Computed values

MgAg2SiS4 (space group P-42m) / DFT (r2SCAN) / formation enthalpy: -0.8 eV per atom
MgY2ScO (space group P4/mmm) / SevenNet-0 (machine-learned potential) / bulk modulus: 80 GPa
BaC2IrRh (space group I-4m2, No. 119), in the BaIrRhB2 lattice / DFT (r2SCAN) (remark: doubtful) / c-axis resistivity scaling figure of merit (ρ_0λ): 30.47 10⁻¹⁶ Ω m²
K2PdSe2 (space group Immm, No. 71) / DFT-PBEsol / frequency of the lowest Γ-point optical mode (negative values denote imaginary frequencies): 64.77 cm⁻¹